Calculated properties

Calculations on manganese phosphorus triselenide (R-3, rhombohedral) with rev-vdW-DF2 (remark: not the ground state) yield a net magnetic moment μ of 0.91 μB/atom.
With DFT (LDA), we obtain for a hcp nickel(0001) slab (P6₃/mmc, hexagonal) (11.9 Å film) a net magnetic moment μ of 0.60 μB/atom.